Computed values

DFT-PBEsol predicts that B2NP (P3m1) has an enthalpy of formation of -0.34 eV/atom.

MS-PBEl predicts that Ag2 Cu2 Te4 Ti1 (I-42m) (remark: doubtful: it includes the strain energy of another functional's geometry) has an enthalpy of formation of -0.30 eV/atom.

GAM gives Ni1 Rh2 Zr1 (P4/mmm) an enthalpy of formation of -0.54 eV/atom.

DFT-PBEsol predicts that Mo1 Ru2 W3 (Cmmm) has an enthalpy of formation of 0.18 eV/atom.